DFT results

With r2SCAN, we obtain for gallium replacing aluminum in B2 AlNi (remark: not checked against measurements) a V_rel of 0.3 Å³, a formation energy sensitivity to equibiaxial tensile strain in the (001) plane, ∂E_form/∂ε of -2 meV/% and a strain derivative of the defect formation energy under uniaxial tension along [100] of -1 meV/%.

Calculations on gaseous Cu(hfac)(OH2) (hfac: hexafluoroacetylacetonato) with PBE0-D3(BJ) yield a magnitude of the dipole moment of 5.71 D, a highest occupied molecular orbital (HOMO) energy of -6.27 eV, a computed frontier orbital energy gap of 4.07 eV, a zero-point energy (ZPE) of 242.5 kJ/mol, a standard entropy S° at 298 K of 540 J/(mol K) and a harmonic ν̃ of the most intense IR band of 1187 cm^-1.

Calculations on a freestanding (100)-oriented brookite (Pbca) TiO₂ film 6 cation layers thick (indexing cell 9.2 Å × 5.4 Å × 5.1 Å, HF uptake of 3 per 28 Å² per side) with HSE06 on r2SCAN+rVV10 geometries (remark: not checked against measurements; some molecules are loosely bound and turn easily; sensitive to the arrangement of H; the k-mesh can miss a band edge) yield an electron affinity (EA) based on the bulk conduction band edge, averaged over the top and bottom surfaces of 4.99 eV.

Calculations on an O atom (neighbours In at 2.05 Å (which has 5 O), In at 2.08 Å (5 O), In at 2.31 Å (6 O), In at 2.56 Å (6 O)) in a-In–Ga–Zn–O with cation ratio In:Ga:Zn = 3:1:2 (sample 3, generated by quenching, no defect introduced, smeared by 1 eV, energy axis anchored to the peak position measured for ZnO) with LAK with a full core hole on r2SCAN geometries (remark: such values missed their lab check; a learned potential made the glass) yield a X-ray absorption onset E_onset at the O K edge (0.25 Mb criterion) of 531.45 eV, a normalized first moment of the O K-edge XAS spectrum over 528–548 eV of 538.19 eV, an energy position of peak 1 of 3 in the O K-edge X-ray absorption near-edge structure of 533.0 eV, an absorption peak position E_peak at the O K edge (peak 2 of 3) of 537.0 eV and an energy of the 3rd of 3 absorption maxima at the oxygen K edge of 545.2 eV.

With HSE06-D3(BJ)//r2SCAN+rVV10, we obtain for the reaction Mo(CO)6 → Mo(CO)5* + CO at a full inhibitor layer of iodoethane (bound by EtI + H* → C2H5* + HI; 4.5 per nm²) on amorphous Al₂O₃ surface with an OH density of 7.2 nm⁻² (1.11 nm² supercell) (remark: not checked against measurements; one patch of a glass that a learned potential made; the slab has a lower form) an E(adsorbed products) − E(separated reactants) of 1.46 eV and an overall energy change of reaction from isolated reactants to isolated products of 1.47 eV.

Calculations on perovskite SrTiO3 with 2 Y for Sr and 1 Sr vacancy in 4 formula units (lowest arrangement found, stress-free, space group Pm, pseudocubic axes a ≤ b ≤ c, single domain at 0 K and fixed strain) with LDA (remark: the same calculation in r2SCAN+rVV10 missed its lab check; the cell is polar, so this may be a frozen ferroelectric's response; omits the quantum motion that keeps real SrTiO3 non-polar) yield a large-signal εr (E ∥ c, ±1 MV/cm) of 65.8, an induced polarisation along the c axis at 1 MV/cm of 5.74 μC/cm2 and a Wst (1 MV/cm, E ∥ c) of 2.82 J/cm³.

With r2SCAN, we obtain for a Ga atom (bonded to 4 O; 1.90 Å from the defect) at an O vacancy (charge +2; the missing O was bonded to 3 Ga; nearest metals Ga at 1.7 Å, Ga at 1.9 Å, Zn at 3.1 Å, Zn at 3.3 Å and Ga at 3.4 Å) in a-In–Ga–Zn–O with cation ratio In:Ga:Zn = 1:3:2 (remark: not checked against measurements; a learned potential made the glass; includes a lasting rearrangement of the glass; without the cell's charged background, about 0.2 eV higher per unit of positive charge; with the core hole its sign may differ) an initial-state ΔBE(Ga 1s) vs. the Ga mean in the defect-free film of -0.17 eV and a Ga 1s binding energy shift without final-state effects, relative to the same atom in the absence of the defect of -0.51 eV.

Calculations on the reaction Hf(NMe2)4 → C8H23HfN4* + H* (by C-H scission, on the surface's metal atoms; Hf(NMe2)4 = tetrakis(dimethylamido)hafnium) at a full inhibitor layer of butylphosphonic acid (bound by BuPO3H2 → PC4H10O3* + ½ H2; 5.6 per nm²) on bare TiN(100) slab (surface cell area 1.78 nm², p = 10 Pa) with transition-state theory on r2SCAN+rVV10 (remark: not checked against measurements; a surface atom is drawn up, over an unknown barrier; from a constrained structure, not a true saddle; its electronic state is in doubt; the final products' energy is unknown; with estimated vibrations) yield a log10 of the net rate per site in s⁻¹ at 150 °C, ignoring competing reactions of -111.6, a log10 of the net rate per site in s⁻¹ at 250 °C, ignoring competing reactions of -91.7 and a log10 of the net rate per site in s⁻¹ at 350 °C, ignoring competing reactions of -78.2.

Calculations on a recoiling Si atom in SiGe in F-43m (bonded to 4 Ge, 144-atom cell at 0 K, kicked about 3° off [100], 53° from pointing at a bonded neighbour, on a line that passes 1.8 Å from the Ge atom 4.2 Å ahead, one trajectory after a recoil of 18.8 eV) with r2SCAN molecular dynamics yield a final N_vac(Ge) of 0.00, a final N_vac(Si) of 1, a final count of defect atoms (interstitials + shifted atoms + antisites) of 2, a number of same-species replacements of 1 and a final PKA distance d_final from its starting site of 5.4 Å.

With r2SCAN+rVV10, we obtain for SiF₂ on clean Ir(111) (intact molecule, surface coverage 0.98 nm^-2) a shortest interfacial Si-Ir bond, adsorbate Si to substrate Ir of 2.33 Å and a largest change in Si-F bond length on adsorption of -0.009 Å.

Calculations on the reactant-side complex (gas-phase ligand exchange, TaBr₅ + AlH(CH₃)₂ → TaHBr₄ + Al(CH₃)₂Br) (multiplicity = 1) with ωB97X-D3(BJ) yield a Ta–Br separation for the bond that undergoes scission in the reaction of 2.68 Å, a Mayer bond order of the Ta–Br bond broken in the reaction of 0.61, an Al–H separation for the bond that undergoes scission in the reaction of 1.58 Å, a Mayer bond order of the Al–H bond broken in the reaction of 0.98, a distance between the Ta and H atoms that become bonded in the reaction of 4.06 Å and a Mayer bond order (MBO) of the Ta–H bond created during the reaction of 0.00.

With B3LYP-D4/C-PCM, we obtain for the intermediate in the aqueous cleavage of the Si-O bond of Si(OH)3-OGa(OH)2(H2O) (a cluster model of a silicate of Ga) by F⁻ (3 further explicit waters, etchant at 1 mol/L, associative path; at this point: adduct) a distance between the central Si and the leaving O of 1.792 Å, a length of the new Si-F bond of 1.731 Å and a new bond–leaving group bond angle of 177 °.

With r2SCAN, we obtain for an O atom (bonded to 2 In and 1 Zn; 2.86 Å from the defect) at an O vacancy holding two H (charge +2; as one H on metal and a hydroxyl; the missing O was bonded to 2 In and 1 Zn; nearest metals In at 2.1 Å, In at 2.1 Å, Zn at 2.6 Å, Zn at 3.6 Å and Zn at 3.6 Å) in low-density amorphous InGaZnO₄ (5.53 g/cm³) (remark: not checked against measurements; a learned potential made the glass; without the cell's charged background, about 0.2 eV higher per unit of positive charge; with the core hole its sign may differ) an initial-state ΔBE(O 1s) vs. the O mean in the defect-free film of -0.21 eV and an O 1s binding energy shift without final-state effects, relative to the same atom in the absence of the defect of 0.20 eV.

With HSE06, we obtain for P on Si's site next to interstitial H in 4H-SiC in P63mc (4H polytype, charge +1, spin 1/2, on the hexagonal site of Si, about C3v symmetry, nucleus: H with 1 C at 1.09 Å and 1 P at 1.75 Å, part of the defect, 1.75 Å from the atom with the most spin) (remark: this charge is never the stable one) a ¹H Fermi contact coupling of -12.8 MHz, a ¹H dipolar hyperfine coupling T (A∥ = a_iso + 2T) of 13.9 MHz, an integrated spin magnetization in the atom's Voronoi volume of 0.040 electrons, a spin-up minus spin-down s occupation in the atom's PAW sphere of -0.003 electrons and a l = 1 component of the spin population in the atom's PAW sphere of 0.008 electrons.

With ωB97M-V//ωB97X-D3(BJ), we obtain for gaseous SiH2ClBr (name: bromochlorosilane) (remark: not checked against measurements) an adiabatic electron affinity (EA_a) of 0.47 eV and an anion VDE of 2.54 eV.

Calculations on the aqueous cleavage of the Si-H bond of Si(OH)2F-H by water (3 further explicit waters, in pure water, associative path) with LC-ωPBE-D3(BJ)/SMD//B3LYP-D4 (remark: this method missed its lab check) yield a ΔG‡ at 25 °C (maximum rise in G from the reactants or any prior minimum) of 86.0 kJ/mol and a log₁₀(k_TST/s⁻¹) per bond (pure H₂O, 25 °C) of -2.3.

Calculations on the gas-phase dissociation SiFClI⁺ → SiFCl⁺ + I with ωB97M-V//ωB97X-D3(BJ) (remark: not checked against measurements) yield a ΔE of dissociation at 0 K of 3.43 eV.

Calculations on a pair made of nitrogen in an interstitial position and nitrogen in an interstitial position in m-HfO₂ (-1 charge state, Ci symmetry) with r2SCAN yield a N–N bond length at the defect of 1.155 Å and a total spin magnetic moment of 1 μ_B.

With r2SCAN+rVV10, we obtain for the reaction O-H* + InCl3 → O-InCl2* + HCl (first ligand exchange) on hydroxylated β-Ga2O3(010), with 5.8 terminal OH and 5.8 bridging OH per nm² (1.37 nm² cell) (remark: this method missed its lab check on barriers; no saddle was found) an Ea (relative to the adsorbed state) of 2.45 eV.

With ωB97M-V//ωB97X-D3(BJ), we obtain for the gas-phase dissociation AlMe2(vinyl) → AlMe(vinyl) + CH3 (remark: not checked against measurements) a ΔE_diss(0 K) of 3.66 eV.

Calculations on a metal with a share of the trapped electrons at interstitial H (charge -1; with two electrons trapped on metals) in amorphous In-Ga-Zn oxide (In:Ga:Zn = 1:3:6) with LAK on r2SCAN geometries (remark: such values missed their lab check; a learned potential made the glass; some sites include a lasting rearrangement of the glass; most sites are probably less stable than at charge +1) yield a site-averaged magnitude of the ⁷¹Ga NMR quadrupolar coupling C_Q (5 such Ga sites) of 22.3 MHz, a smallest absolute ⁷¹Ga NQCC (C_Q) across 5 sites where that atom is Ga of 17.8 MHz, a maximum absolute ⁷¹Ga quadrupolar coupling constant C_Q among 5 sites where that atom is Ga of 26.0 MHz and a 1σ variability of the ⁷¹Ga QCC magnitude (C_Q) among 5 Ga sites of 3.3 MHz.

Calculations on the first transition state in the aqueous cleavage of the Ge-H bond of Ge(SiH3)F2-H (a cluster model of SiGe) by HF (3 further explicit waters, etchant at 1 mol/L, associative path; at this point: Ge-F forms and H transfer) with B3LYP-D4/C-PCM yield a distance between the central Ge and the leaving H of 1.527 Å, a magnitude of the imaginary vibrational frequency of 123 cm^-1, a Ge-F distance (forming bond) of 2.354 Å and a ∠(forming bond, bond to LG) of 81 °.

With rev-vdW-DF2, we obtain for NH₂/CoSi(100), Co/Si-terminated surface (surface cell area 1.17 nm²) (remark: the surface itself rearranges) a work function for an areal density of 8.5 adsorbates per nm² of 2.66 eV, a mean Bader charge per adsorbate at 8.5 per nm² of -0.67 e, a work function for an areal density of 10.2 adsorbates per nm² of 2.83 eV, a mean Bader charge per adsorbate at 10.2 per nm² of -0.65 e, a work function for an areal density of 11.1 adsorbates per nm² of 2.92 eV and a mean Bader charge per adsorbate at 11.1 per nm² of -0.66 e.

With r2SCAN-D4//ωB97X-D3(BJ), we obtain for gaseous HfCp(OH) (name: (cyclopentadienyl)(hydroxo)hafnium) (remark: not checked against measurements) an IP_vert of 6.42 eV, an adiabatic ionisation potential (AIP) of 5.94 eV, an electron affinity (vertical) of 0.30 eV, an adiabatic electron affinity (EA_a) of 0.31 eV and an anion VDE of 0.29 eV.